crystal & case & theory & remark & apparent activation energy along the proposed path, relative to the reactant in the gas phase [eV] \\
\hline
the reaction MoI4* → MoI3* + I* on Si-terminated tetragonal MoSi2(112) precovered with 8.1 Cl per nm² & 1.24 nm² cell & rev-vdW-DF2 & this method missed its lab check on clean surfaces' barriers; the layer has a lower arrangement that the search missed; the surface itself rearranges; the layer rearranges into a higher form than its reference, and a lower one may exist; may include a further rebuilding of the surface; no saddle, and the path may rise further & 1.24 \\
reaction Co(tmeda)Cl2* → Co(tmeda)Cl* + Cl* on Si-terminated CoSi2(111) precovered with 6.1 I per nm² & 1.49 nm² cell, tmeda: tetramethylethylenediamine & rev-vdW-DF2 & this method missed its lab check on clean surfaces' barriers; the layer rearranges into a higher form than its reference, and a lower one may exist; the search may have missed a lower arrangement of the layer; any barrier to entering the layer is left out; no saddle, and the path may rise further & 0.23 \\
the reaction MoCl4* → MoCl3* + Cl* on Si-terminated Mo3Si(110) precovered with 17.7 Mo per nm² & 1.35 nm² cell & rev-vdW-DF2 & this method missed its lab check on clean surfaces' barriers; no saddle, as the path falls straight to the products; a reactant or product has no intact minimum & -7.66 \\
the reaction N2O* → NO* + N* on Mo(110) precovered with 4.5 N(CH3)2 per nm² & 1.12 nm² cell & optB88-vdW//rev-vdW-DF2 & the same calculation in rev-vdW-DF2 missed its lab check on clean surfaces' barriers; the layer rearranges into a higher form than its reference, and a lower one may exist; any barrier to entering the layer is left out; no saddle, as the path falls straight to the products & -2.10 \\
splitting of surface-bound SiHI3 into surface-bound SiI3 and one hydrogen adatom on the nickel/silicon-terminated (010) face of NiSi (b the shortest axis, c the longest) & - & optB88-vdW//rev-vdW-DF2 & the same calculation in rev-vdW-DF2 missed its lab check; no saddle was found on the path; a reactant or product has no intact minimum & -2.12 \\
reaction Ti(CH3)2Cp2* → Ti(CH3)Cp2* + CH3* on Si-terminated C54-TiSi2(111) precovered with 8.8 Cl per nm² & lateral cell area: 1.82 nm² & r2SCAN+rVV10//rev-vdW-DF2 & the same calculation in rev-vdW-DF2 missed its lab check on clean surfaces' barriers; the barrier may be far too high, as the path may not begin at the reactant's lowest pose; the surface itself rearranges; counts from the reactant's rearranged layer; the top may be too high, as its layer is in a higher form than the reactant's; may include a further rebuilding of the surface; any barrier to entering the layer is left out; no saddle, and the path may rise further & -0.02 \\
Al(CH3)2Cp(ads) → Al(CH3)Cp(ads) + CH3(ads) on RuAl(110) with mixed Al/Ru termination & - & optB88-vdW//rev-vdW-DF2 & the same calculation in rev-vdW-DF2 missed its lab check; no saddle was found on the path & -2.81 \\
O3(ad) → O2(ad) + O(ad) on Cp/Ru(10-15) (Cp precoverage 1.8 × 10¹⁴ cm⁻²) & lateral cell area: 1.69 nm² & optB88-vdW//rev-vdW-DF2 & the same calculation in rev-vdW-DF2 missed its lab check on clean surfaces' barriers; the layer rearranges into a higher form than its reference, and a lower one may exist; no saddle, as the path falls straight to the products; a reactant or product has no intact minimum & -4.02 \\
Ir(CH2CHCH2)(CO)3* → Ir(CH2CHCH)(CO)3* + H* on Ir(211) already carrying 7.7 × 10¹⁴ NH/cm² & lateral cell area: 1.82 nm² & optB88-vdW//rev-vdW-DF2 & the same calculation in rev-vdW-DF2 missed its lab check on clean surfaces' barriers; the barrier may be far too high, as the path may not begin at the reactant's lowest pose; the barrier may be far too high, as the top wasn't joined to the reactant; no saddle, as the path falls straight to the products; further bonds break past the saddle & -1.74 \\
reaction AlCl3* → AlCl2* + Cl* on Al-terminated γ-TiAl(110) precovered with 3.7 CH3CH(CH3)O per nm² & lateral cell area: 1.37 nm² & rev-vdW-DF2 & this method missed its lab check on clean surfaces' barriers; the layer rearranges into a higher form than its reference, and a lower one may exist; the search may have missed a lower arrangement of the layer; any barrier to entering the layer is left out; no saddle, as the path falls straight to the products & -1.62 \\
surface reaction O3_ads → O2_ads + O_ads on Rh(211) with 7.5 × 10¹⁴ cm⁻² of preadsorbed O & lateral cell area: 1.07 nm² & r2SCAN+rVV10//rev-vdW-DF2 & the same calculation in rev-vdW-DF2 missed its lab check on clean surfaces' barriers; the layer rearranges into a higher form than its reference, and a lower one may exist; any barrier to entering the layer is left out; no saddle, as the path falls straight to the products; the slab's lower magnetic state isn't used; the top lies below the separated reactants or products & -2.47 \\
the reaction SiH3CH3* → SiH2CH3* + H* on Si-terminated TaSi2(10-12) precovered with 7.9 CH3O per nm² & 1.53 nm² cell & optB88-vdW//rev-vdW-DF2 & the same calculation in rev-vdW-DF2 missed its lab check on clean surfaces' barriers; the layer has a lower arrangement that the search missed; the surface itself rearranges; counts from the reactant's rearranged layer; the top may be too high, as its layer is in a higher form than the reactant's; the search may have missed a lower arrangement of the layer; may include a further rebuilding of the surface; the barrier may be far too high, as the top wasn't joined to the reactant; any barrier to entering the layer is left out; no saddle, as the path falls straight to the products & 0.30 \\
reaction Al(CH3CH(CH2)CH3)I2* → Al(CH3CH(CH2)CH3)I* + I* on Al-terminated D023-ZrAl3(110) & - & r2SCAN+rVV10//rev-vdW-DF2 & the same calculation in rev-vdW-DF2 missed its lab check; no saddle was found on the path; a reactant or product has no intact minimum & -2.35 \\
reaction Sc(acac)3* → Sc(acac)2* + acac* on Al/Sc-terminated Al3Sc(111) precovered with 2.5 CH3CH(CH2)CH3 per nm² & 2.03 nm² cell, acac: acetylacetonate & RPBE//rev-vdW-DF2 & the layer rearranges into a higher form than its reference, and a lower one may exist; no saddle, and the path may rise further & 4.53 \\
reaction Cu(hfac)(vtms)* → Cu(vtms)* + hfac* on Al-terminated θ-CuAl2(001) precovered with 5.5 C2H5 per nm² & 1.83 nm² cell, hfac: hexafluoroacetylacetonate, vtms: vinyltrimethylsilane, SiC5H12 & optB88-vdW//rev-vdW-DF2 & the same calculation in rev-vdW-DF2 missed its lab check on clean surfaces' barriers; the surface itself rearranges; the layer rearranges into a higher form than its reference, and a lower one may exist; any barrier to entering the layer is left out; no saddle was found on the path & -0.04 \\
the reaction WBr5* → WBr4* + Br* on Si-terminated tetragonal WSi2(112) precovered with 18.5 W per nm² & 1.24 nm² cell & optB88-vdW//rev-vdW-DF2 & the same calculation in rev-vdW-DF2 missed its lab check on clean surfaces' barriers; the layer is metastable; no saddle, as the path falls straight to the products; a reactant or product has no intact minimum; further bonds break past the saddle & -9.01 \\